First-principles data

formula; space group; system; theory; remark; result
a free-standing (110) film of 8 cation layers cut from polar orthorhombic (Pca21) ZrO2; -; polar axis c, with 3 × (O replaced by 2 F) on each face per 37 Å² cell; one-shot HSE06 on r2SCAN+rVV10 orbitals and geometries; "not checked against measurements; it may have no barrier to the lower form; only metastable; the k-mesh can miss a band edge"; "ionization potential (IP) at the face with the higher vacuum level 10.49 eV; ionization energy of the surface with the lower vacuum level 10.37 eV; EEA on the high-vacuum-level side of the film 4.75 eV; electron affinity relative to the lower of the film's two vacuum levels 4.63 eV; theoretical energy band gap (counting any surface states) 5.74 eV"
dissociative attachment of a free electron to ReO₂ (gas phase, products ReO⁻ and O); -; -; ωB97M-V//ωB97X-D3(BJ); not checked against measurements; thermochemical threshold Eth(0 K) 4.93 eV
Ta in place of one W atom 1.5 Å below the W(100) surface; -; -; BEEF-vdW on rescaled rev-vdW-DF2 geometries; the same calculation in rev-vdW-DF2 missed its lab check on pure metals; "substitution energy of Ta for W relative to bulk Ta and bulk W -0.26 eV; seg. energy (ref. like site at depth 4.6 Å, negative favors this site) 0.00 eV"
amorphous InGaZnO_x (In/Ga/Zn molar ratio 4/1/1); -; "O atom (bonded to 1 In, 1 Ga and 2 Zn; 3.67 Å from the defect) at interstitial H (charge -1; as a hydroxyl; nearest metals In at 2.6 Å, In at 2.6 Å, Zn at 2.7 Å, In at 2.8 Å and In at 2.8 Å)"; DFT (r2SCAN); "such values missed their lab check; a learned potential made the glass; metals trap two of the electrons, and in HSE06 such forms are almost never as stable as charge +1"; "¹⁷O C_Q -2.98 MHz; electric-field-gradient (EFG) asymmetry η 0.84"
gaseous WO2(NMe2); -; name: (dimethylamido)dioxotungsten; CCSD(T)//ωB97X-D3(BJ); not checked against measurements; "vertical IP 8.59 eV; adiabatic ionization energy 8.03 eV; VEA 1.60 eV; adiabatic electron affinity 1.80 eV; vertical detachment energy of the anion 1.83 eV"
neutral V atom interacting with a neutral Y atom in vacuum; -; lowest electronic state found, relative to the separated-atom limit; scalar-relativistic ωB97M-V; not checked against measurements; "interaction potential at an internuclear distance of 0.6 Å 869.0 eV; interaction potential at an internuclear distance of 0.7 Å 518.2 eV; interaction potential at an internuclear distance of 0.8 Å 308.9 eV; interaction potential at an internuclear distance of 0.9 Å 186.4 eV; interaction potential at an internuclear distance of 1 Å 117.3 eV; interaction potential at an internuclear distance of 1.1 Å 73.17 eV"
Si2N2O; Cmc21; C on N's site next to C on N's site, charge 0, C1 symmetry, atom: the other of the defect's two C, with 3 Si as neighbours; DFT (r2SCAN); -; "highest single-atom vibrational wavenumber with all other atoms frozen 902 cm^-1; second-highest vibrational wavenumber from the single-atom partial Hessian (all other atoms frozen) 893 cm^-1; single-atom vibrational frequency in the softest direction with all other atoms frozen 433 cm^-1"
ZrSi (zirconium monosilicide); Cmcm; randomly placed Zr atoms on Si sites, 6.2 defects per 100 lattice sites, i.e. 12% of the Si sublattice; DFT (PBEsol); -; "smallest nearest-neighbour separation between silicon atoms 2.35 Å; shortest Si–Zr distance 2.56 Å; smallest nearest-neighbour separation between zirconium atoms 2.55 Å"
gas-phase reaction Zn(iPr-amd)(C2H5) → ZnH(iPr-amd) + C2H4; -; iPr-amd: N,N'-diisopropylacetamidinate; ωB97M(2)//PBE0-D3(BJ); the same calculation in ωB97M-V missed its lab check on main-group barriers; ΔH‡ at 298 K for one step 191.4 kJ mol⁻¹
Al₅W; P6₃22; W on Al's site paired with one Al vacancy; RPBE + transition-state theory with r2SCAN vibrations; "the same calculation in r2SCAN missed its lab check on diffusion in compounds; a lower path may exist"; log10 of the basal-plane defect diffusion coefficient in cm²/s at 300 °C -18.1
Si-N bond scission by aqueous HCl in Si(OH)₃-NH₂ (a model cluster for Si3N4); -; reactants plus 3 explicit H2O, preformed etchant complex conc. 1 M, associative mechanism; ωB97M-V/C-PCM//B3LYP-D4; "this method missed its lab check; the change with temperature is unreliable; ωB97M-V's Si-N barriers are far below those from measured etch rates"; decadic logarithm of the Eyring–Polanyi rate per bond in s⁻¹ at 80 °C with the pre-formed etchant complex at 1 mol dm⁻³ 5.9
SiClF adsorbed on Si-terminated Mo5Si3(110); -; -; optB88-vdW//rev-vdW-DF2; the same calculation in rev-vdW-DF2 missed its lab check; ΔEf [HF(g)/SiH₄(g)/HCl(g)/H₂(g) reference] -3.09 eV
InGaZnO₄ (IGZO); P2/m; N-on-O substitution, cation-ordered structure, O site coordinated by 2 Ga + 2 Zn (mean distance 2.03 Å), total magnetic moment 1 μB for q = 0 and 0 μB for q = -1; r2SCAN + one-dimensional multiphonon theory with HSE06 coupling; "other routes probably dominate; near or past the s-wave limit, so it only shows fast capture; depends on where the coupling is taken; such values missed their lab check badly, and real capture can be far faster"; hole-capture cross section of the -1 charge state at 300 K, direct multiphonon process 3.6e-14 cm²
initially bare Mo(110), after adsorbing 7.2 H per nm²; -; 0.84 nm² cell; r2SCAN+rVV10; -; number of broken back bonds per cell 0.0
Cl_O in amorphous In-Ga-Zn-O (In:Ga:Zn = 2:3:1); -; O site, host distances d(O–Ga) = 1.88, 2.02 Å, d(O–Zn) = 2.12 Å, d(O–In) = 2.22 Å, EF = E_CBM, μ = ½E(Cl₂) and ½E(O₂); HSE06 (relaxed in HSE06); "a learned potential made the glass; not checked against measurements; one site in one model"; "formation energy of the defect in the +1 charge state 2.73 eV; formation energy of the defect in the -1 charge state 3.80 eV"
AlFI adsorbed on Al/Rh-terminated RhAl(110); -; -; rev-vdW-DF2; "this method missed its lab check; a pose with a barely broken bond is lower; some starts fell apart, so it may be short-lived"; formation energy referenced to solid Al and gas-phase HF, HI and H₂ -4.21 eV